Simulation summary

At the rev-vdW-DF2 level, Al(CH3CH(CH2)CH3)3 adsorbed on Al-terminated RuAl(100) precovered with 1.9 CH3CH(CH2)CH3 per nm² (1.61 nm² cell) shows a Bader net charge Q_ads of -0.47 e, a ΔWF on adsorption of -0.19 eV and a highest unscaled harmonic adsorbate frequency ω_max of 3036 cm⁻¹.
According to rev-vdW-DF2, Co(acac)2 adsorbed on Si-terminated CoSi2(111) precovered with 4.0 CH3 per nm² (1.49 nm² cell, acac: acetylacetonate) (remark: the surface itself rearranges) has a Bader net charge Q_ads of -1.98 e, a ΔWF on adsorption of -0.91 eV and a highest unscaled harmonic adsorbate frequency ω_max of 3082 cm⁻¹.
According to r2SCAN+rVV10, CO2 adsorbate on Si(111) with a complete Si–Cl termination layer (undissociated, 0.87 molecules/nm²) has a sum of the net atomic Bader charges over the adsorbate of -0.01 e and a change in vacuum level on adsorption of 0.01 eV.
According to rev-vdW-DF2, SiH3SiHSiH3 on Si-terminated TiSi(210) (b < c < a setting) (remark: an adsorbate has partly split) has a Bader net charge Q_ads of -1.02 e and a ΔWF on adsorption, 0.97 nm² per adsorbate of 0.23 eV.
According to rev-vdW-DF2, NH2NH* on C6H6-precovered Mo(321), 1.2 C6H6 nm⁻² (supercell area of 1.67 nm²) has a Bader net charge Q_ads of -0.45 e, a ΔWF on adsorption of -0.40 eV and a highest unscaled harmonic adsorbate frequency ω_max of 3406 cm⁻¹.
According to rev-vdW-DF2, CH2NCH adsorbed on Si-terminated IrSi(011) (axes b < a < c) precovered with 7.6 Si per nm² (1.57 nm² cell) has a Bader net charge Q_ads of -1.45 e, a ΔWF on adsorption of -0.49 eV and a highest unscaled harmonic adsorbate frequency ω_max of 3129 cm⁻¹.
At the rev-vdW-DF2 level, (CH3)2NNH2* on CO-precovered Ir(111), 7.8 CO nm⁻² (supercell area of 1.03 nm²) (remark: the layer rearranges into a higher form than its reference, and a lower one may exist) shows a Bader net charge Q_ads of 0.40 e, a ΔWF on adsorption of -1.01 eV and a highest unscaled harmonic adsorbate frequency ω_max of 3304 cm⁻¹.
According to rev-vdW-DF2, SiH3Cl adsorbed on the PF3-precovered (2.6 nm⁻²), Ni/Si-terminated NiSi(111) surface (supercell area of 1.16 nm²) (remark: an adsorbed state may be short-lived) has a Bader net charge Q_ads of 0.03 e, a ΔWF on adsorption of -0.19 eV and a highest unscaled harmonic adsorbate frequency ω_max of 2212 cm⁻¹.
At the rev-vdW-DF2 level, chd adsorbed on Rh(111) precovered with 3.0 PF3 per nm² (1.01 nm² cell, chd: 1,3-cyclohexadiene) shows a Bader net charge Q_ads of 0.01 e, a ΔWF on adsorption of -0.62 eV and a highest unscaled harmonic adsorbate frequency ω_max of 3077 cm⁻¹.
According to rev-vdW-DF2, Si3H8 adsorbed on Si-terminated Mo3Si(110) precovered with 5.9 I per nm² (supercell area of 1.35 nm²) (remark: it may split as it lands) has a Bader net charge Q_ads of -0.02 e, a ΔWF on adsorption of 0.00 eV and a highest unscaled harmonic adsorbate frequency ω_max of 2158 cm⁻¹.
According to rev-vdW-DF2, adsorbed CH3NCH2CH(CH3)O on θ-CuAl2(101) with mixed Al/Cu termination has a Bader net charge Q_ads of -1.63 e, a ΔWF on adsorption, 1.41 nm² per adsorbate of -0.62 eV and a highest unscaled harmonic adsorbate frequency ω_max of 3014 cm⁻¹.
At the rev-vdW-DF2 level, RuCl4 adsorbed on Ru(0001) precovered with 7.9 NH per nm² (1.02 nm² cell) shows a Bader net charge Q_ads of -1.31 e, a ΔWF on adsorption of 1.28 eV and a highest unscaled harmonic adsorbate frequency ω_max of 303 cm⁻¹.
According to rev-vdW-DF2, Ni(CH2CHCH2)Cp adsorbed on Ni-terminated δ-Ni2Si(100) (axes b < a < c) precovered with 5.7 CH3 per nm² (supercell area of 1.05 nm²) has a Bader net charge Q_ads of -0.01 e, a ΔWF on adsorption of -0.24 eV and a highest unscaled harmonic adsorbate frequency ω_max of 3188 cm⁻¹.
At the r2SCAN+rVV10 level, acetic acid adsorbed on fluorinated MgO(111), with 13.1 bridging F per nm² (undissociated, 1.09 molecules/nm²) shows a sum of the net atomic Bader charges over the adsorbate of 0.01 e and a change in vacuum level on adsorption of -0.07 eV.
At the rev-vdW-DF2 level, CH2C(C)O on η2-CuAl(001) with mixed Al/Cu termination (cell axes ordered b < c < a) shows a Bader net charge Q_ads of -2.39 e, a ΔWF on adsorption, 1.23 nm² per adsorbate of 0.26 eV and a highest unscaled harmonic adsorbate frequency ω_max of 3086 cm⁻¹.
According to rev-vdW-DF2, SiH3SiH2SiH2 on tetragonal MoSi2(112), Si-terminated, precovered with PF3 (4.0 nm⁻²) (supercell area of 1.24 nm²) (remark: the surface itself rearranges; the layer rearranges into a lower form than its reference; an adsorbed state may be short-lived; the layer has a lower arrangement that the search missed; the search may have missed a lower arrangement of the layer) has a Bader net charge Q_ads of 0.14 e, a ΔWF on adsorption of -0.12 eV and a highest unscaled harmonic adsorbate frequency ω_max of 2190 cm⁻¹.
At the r2SCAN+rVV10 level, CH4 adsorbate on Ge(111) with a complete Ge–Cl termination layer (undissociated, 0.80 molecules/nm²) shows a sum of the net atomic Bader charges over the adsorbate of 0.00 e and a change in vacuum level on adsorption of 0.00 eV.
At the rev-vdW-DF2 level, atomic C adsorbed on Ru/Si-terminated CsCl-type RuSi(110) precovered with 6.2 CO per nm² (supercell area of 0.97 nm²) shows a Bader net charge Q_ads of -2.03 e, a ΔWF on adsorption of -0.01 eV and a highest unscaled harmonic adsorbate frequency ω_max of 967 cm⁻¹.
According to rev-vdW-DF2, Al(CH3)2Cl adsorbed on the N(CH3)2-precovered Al-terminated Al3Ta(110) surface (3.6 N(CH3)2/nm²) (supercell area of 1.4 nm²) has a Bader net charge Q_ads of -0.98 e, a ΔWF on adsorption of 0.22 eV and a highest unscaled harmonic adsorbate frequency ω_max of 3041 cm⁻¹.